## W2MoGeSi5 (Fmm2), (010) surface, 13.6 Å film
DFT (LDA) results
surface energy γ: 2.67 J/m2

## B1 scandium mononitride(001) slab, film thickness 9.0 Å
DFT-PBEsol results
remark: doubtful: it includes the strain energy of another functional's geometry
surface energy γ: 1.38 J/m2

## cobalt nickel silicide (CoNiSi₄) (P4/mmm, no. 123), (101) slab, film thickness 6.2 Å
DFT-PBEsol results
surface energy γ: 1.50 J/m2

## hcp elemental silver(112̄0) slab (P6₃/mmc, no. 194), film thickness 8.6 Å
SCC-DFTB (tight binding) results
surface energy γ: 1.20 J/m2
experiment: Ag (Fm-3m): mean surface energy 1.14 J/m² (crystal-vapour)

## L10 PtNi(110) slab, film thickness 15.4 Å
DFT (LDA) results
remark: doubtful: it includes the strain energy of another functional's geometry
surface energy γ: 2.90 J/m2

## titanium iron antimonide (TiFeSb) (F4̄3m, no. 216), (110) slab, film thickness 8.3 Å
DFT-PBEsol results
surface energy γ: 1.69 J/m2

## pyrite-type silicon diphosphide(001) slab (Pa3̄, no. 205), film thickness 8.5 Å
DFT-PBE results
remark: doubtful: it includes the strain energy of another functional's geometry
surface energy γ: 0.50 J/m2

## W₃GeSi₅(010) slab (Fmm2, no. 42), film thickness 13.7 Å
optB86b-vdW results
remark: doubtful: it includes the strain energy of another functional's geometry
surface energy γ: 2.66 J/m2